DFT results

DFT-PBEsol run on tetragonal beryllium selenate in I-4, on the lattice of BeSO4 finished: shear modulus (Hill average) = 27.53 GPa, Young's modulus (Hill average) = 67.90 GPa, elastic constant C11 = 82.07 GPa, elastic constant C12 = -2.18 GPa, elastic constant C13 = 41.02 GPa
SevenNet-l3i5 (machine-learned potential) run on Mn2CdZnO4 in P4/mmm (remark: not the ground state) finished: shear modulus (Hill average) = 45.08 GPa, Young's modulus (Hill average) = 123.1 GPa, elastic constant C11 = 199.6 GPa, elastic constant C12 = 131.7 GPa, elastic constant C13 = 127.7 GPa, elastic constant C33 = 196.9 GPa
PET-MAD-S 1.6 (machine-learned potential) run on trigonal PbSSeZn in P3m1 finished: shear modulus (Hill average) = 10.01 GPa, Young's modulus (Hill average) = 25.87 GPa, elastic constant C11 = 82.04 GPa, elastic constant C12 = 24.81 GPa, elastic constant C13 = 4.35 GPa, elastic constant C33 = 16.28 GPa
PET-OMat-S (machine-learned potential) run on In2Al2P3Sb in Amm2 finished: shear modulus (Hill average) = 30.97 GPa, Young's modulus (Hill average) = 79.16 GPa, Poisson's ratio (Hill average) = 0.278, Vickers hardness (empirical estimate) = 4.676 GPa, longitudinal speed of sound in a polycrystal = 4.996 km/s, transverse speed of sound in a polycrystal = 2.770 km/s
MACE-MPA-0 (machine-learned potential) run on tetragonal CHfSiTa in P4/mmm finished: shear modulus (Hill average) = 104.9 GPa, Young's modulus (Hill average) = 265.1 GPa, elastic constant C11 = 351.9 GPa, elastic constant C12 = 199.7 GPa, elastic constant C13 = 67.73 GPa, elastic constant C33 = 330.6 GPa
SevenNet-0 (machine-learned potential) run on trigonal ordered Ge0.125Si0.875C in P3m1 finished: shear modulus (Hill average) = 119.8 GPa, Young's modulus (Hill average) = 300.0 GPa, elastic constant C11 = 379.3 GPa, elastic constant C12 = 142.7 GPa, elastic constant C13 = 93.08 GPa, elastic constant C33 = 405.1 GPa
rev-vdW-DF2 run on tetragonal ordered GeTe0.5Se0.5 in P4/mmm finished: shear modulus (Hill average) = 42.05 GPa, Young's modulus (Hill average) = 100.2 GPa, elastic constant C11 = 108.4 GPa, elastic constant C12 = 53.67 GPa, elastic constant C13 = 0.70 GPa, elastic constant C33 = 159.1 GPa
PET-OMAD-S (machine-learned potential) run on W3NbSi8 in P2/m finished: shear modulus (Hill average) = 153.8 GPa, Young's modulus (Hill average) = 367.6 GPa, Poisson's ratio (Hill average) = 0.195, longitudinal speed of sound in a polycrystal = 6.778 km/s, transverse speed of sound in a polycrystal = 4.173 km/s, elastic Debye temperature = 574.1 K